β-Si3N4 (0001) facet functionalized with NH2 at 6.0/nm² and NH at 6.0/nm², surface N atom (bonded to 2 H and Si, and to Hf of the adsorbate; donating an H bond to N; 0.2 Å above the adsorbate-free surface's top heavy atom) beside the adsorbed product of the step N-Hf(NMe2)3* + N2H4 → N-Hf(NMe2)2(NHNH2)* + HNMe2 (earlier: Hf(NMe2)4 binds at N-H and loses NMe2 as HNMe2), coverage 0.67 per nm²; r2SCAN+rVV10 (remark: the product may have lower forms); shortest bond length N-H: 1.02 Å; longest bond length N-H: 1.03 Å; bond length N-Si: 1.75 Å; bond length N-Hf (to the adsorbate): 2.50 Å; hydrogen-bond length from H to its acceptor (donated to N): 1.94 Å